Computed values

We ran HSE06 on Ag2Cl8NaSe (space group P2/m, No. 10) and found that its computed band gap Eg is 0.45 eV.